Crystal  Space group  Theory  Remark  ΔE_mix vs. I-42m CdIn₂SnAs₄ and I-42m CdIn₂SnP₄ [meV per atom]
CdIn2SnAs2P2  Fmm2  r2SCAN+D3(BJ)  doubtful: it includes the strain energy of another functional's geometry  4.719